Computed values

| formula | system | method | remark | result |
|---|---|---|---|---|
| gas-phase dissociative electron attachment e⁻ + InMe(SH) → In(SH)⁻ + CH3 | - | B2GP-PLYP-D3(BJ)//ωB97X-D3(BJ) | not checked against measurements | reaction threshold energy from thermochemistry at 0 K 0.31 eV |
| dissociation of CH2CH* into C2H2* and H* on the Si-terminated TiSi(210) surface (lattice parameters b < c < a) | - | RPBE//rev-vdW-DF2 | not checked against measurements | ΔE_r (each adsorbed species calculated separately) 0.19 eV |
| amorphous WO3 surface bearing 4.1 OH groups per square nanometer, a model of the native oxide on W metal | reaction MoCl5 → MoCl4* + Cl* at a full inhibitor layer of bis(dimethylamino)dimethylsilane (bound by SiMe2(NMe2)2 + 2 H* → SiC4H13N* + C2H7N; 2.0 per nm²), A = 1.46 nm², P = 10 Pa | transition-state theory on optB88-vdW//r²SCAN+rVV10 | not checked against measurements; from a constrained structure, not a true saddle; one patch of a glass that a learned potential made; the reference layer relaxed to a lower form; with estimated vibrations | log10 of the first-order rate constant for reaction of the adsorbed species, in s⁻¹, at 400 °C 8.5 |
| gaseous TeCl(OiPr) | name: chloro(isopropoxo)tellurium | r²SCAN-D4//ωB97X-D3(BJ) | not checked against measurements; the ion is at best metastable | adiabatic ionisation potential (AIP) 7.93 eV |
| SiCl2* → SiCl* + Cl* on Mo(110) precovered with 14.3 Si/nm² | cell cross-section 1.12 nm^2 | r²SCAN+rVV10//rev-vdW-DF2 | not checked against measurements; the surface itself rearranges; the layer rearranges into a higher form than its reference, and a lower one may exist | ΔE_r (each adsorbed species calculated separately) -0.36 eV |
| amorphous In2O3 (a-In2O3) | O atom (bonded to 3 In; 2.44 Å from the defect) at an O vacancy holding one H (charge +1; as H on metal; the missing O was bonded to 4 In; nearest metals In at 2.2 Å, In at 2.2 Å, In at 2.4 Å, In at 2.6 Å and In at 3.6 Å) | HSE06 on r²SCAN geometries | such values missed their lab check; a learned potential made the glass; includes a lasting rearrangement of the glass | nuclear quadrupole coupling constant C_Q of ¹⁷O 6.43 MHz |
| reactant complex of the gas-phase reaction Al(CH3CH(CH3)O)(CH3)2 + Si(OH)2(OSiH3)2 → Al(OSi(OH)(OSiH3)2)(CH3)2 + CH3CH(CH3)OH | singlet; second reactant: a molecular model of a geminal silanol; surface modeled: silica | r²SCAN-D4//ωB97X-D3(BJ) | not checked against measurements | enthalpy at 298 K with respect to the infinitely separated reactants -110.6 kJ/mol |
| (010) face of orthorhombic NiSi (Pnma, b shortest), initially bare, with bromine adsorbed at an areal density of 10.6 atoms nm⁻² | reaction HBr(g) → Br(surface) + 1/2 H2(g), 1.13 nm^2 surface supercell | r²SCAN+rVV10 | not checked against measurements; a rebuilt layer, which a real surface needn't reach; the starting surface has a lower form | mean differential reaction energy over the range from zero to this coverage -1.12 eV |
| aqueous-phase scission of the germanium–silicon bond in GeH(GeH3)(SiH3)-SiH3 (a molecular model for SiGe) by the HF2⁻ ion | microsolvated by 3 additional H2O, c(etchant) = 1 mol/L, direct path without an adduct | LC-ωPBE-D3(BJ)/SMD//B3LYP-D4 | this method missed its lab check; ωB97M-V's barriers for Ge and SiGe are far above those from measured etch rates | maximum Gibbs energy rise from the reactants or any minimum to a later transition state at 25 °C 183.3 kJ/mol; log10(k_Eyring/s⁻¹) per bond at 25 °C with 1 mol/L etchant -19.3 |
| hexagonal GaN | Li in an interstitial position (Li_i), defect charge of +1 | PBEsol | - | lithium–nitrogen distance for the 3 closest nitrogen neighbors 1.95 Å; Li–N bond-stretching force constant (3 nearest N neighbours) 2.7 eV/Å²; lithium–gallium distance for the 3 closest gallium neighbors 2.31 Å; Li–Ga bond-stretching force constant (3 nearest Ga neighbours) 4.3 eV/Å²; d(Li–Ga) for the 4th–6th nearest Ga atoms 2.39 Å; Li–Ga stretching force constant for the 4th to 6th nearest Ga atoms 3.4 eV/Å² |
| pair of neutral As and La atoms in vacuum | lowest-lying state found, unrestricted orbitals | scalar-relativistic r²SCAN | spin-contaminated, so the true ground state's may differ | net unpaired electron count at an internuclear distance of 1.6 Å 0.00; net unpaired electron count at an internuclear distance of 1.8 Å 0.00 |
| gas-phase dissociative ionization e⁻ + SiMe2(NMe2) → SiMe(NMe2) + CH3⁺ + 2 e⁻ | - | PBE0-D3(BJ)//ωB97X-D3(BJ) | not checked against measurements | reaction threshold energy from thermochemistry at 0 K 12.16 eV |